CaV₂O₆ [C2/c], (001) face, film 8.3 angstroms in thickness
functional: r²SCAN
electron affinity: 4.2 eV

CuAlSe2 [P42/m], neutral Se vacancy, 32-atom cell, from the pure elements
functional: PBEsol
formation energy: 2.2 eV

ZrPd₂Sb [P6₃/mmc], (101̄0) face, film 7.7 angstroms in thickness
functional: r²SCAN
calculated band gap: 0.0 eV

SrHOI [C2/m], Br substituting for I, 12.5% Br
functional: HSE06
lattice constant a: 12.15 Å
lattice constant b: 4.388 Å
lattice constant c: 7.600 Å
mean distance from the doped site to its 2 nearest neighbours: 3.227 Å
change in volume per atom: -1.442 %

SbTeCl, ultrathin sheet
functional: HSE06+D3(BJ)
remark: doubtful
ionization potential: 6.0 eV

Mo₄Se₃Te₅ [Pm], substitutional S impurity at the Se site (S_Se) (site 1 of 3), 1 of 6 replaced
functional: r2SCAN+rVV10
lattice constant a: 5.964 Å
lattice constant b: 3.444 Å
lattice constant c: 13.79 Å
mean distance from the doped site to its 3 nearest neighbours: 2.437 Å
change in volume per atom: -0.815 %

Mn₂GeS₄ [Fd3̄m]
functional: LDA
density of states within about 0.4 eV of the Fermi level: 0.562 states/eV per atom
spin polarisation near the Fermi level: 16.14 %

TiNb₄WC₄ [P1̄], neutral vacant Nb site (Va_Nb) (site 2 of 2), pure-element reservoirs, 30-atom supercell
functional: r²SCAN
formation energy: 4.2 eV